Calculated properties

| Compound | Symmetry | Method | Formation energy per atom [eV atom⁻¹] |
|---|---|---|---|
| Pb4GeS4Se | R3m | GGA-PBEsol | -0.48 |